First-principles data

Within PBEsol+DMFT, RhCo4 in I4/m is found to have a maximum long-time d-shell magnetic moment in the paramagnetic phase of 0.693 μB, a largest unscreened (instantaneous) d-shell local moment of 1.622 μB and a QP mass enhancement of 2.066.
PdPtSe4 in Pca21 (2 + 2 superlattice) was studied in r²SCAN, where its atomic volume equals 20.0 Å3/atom.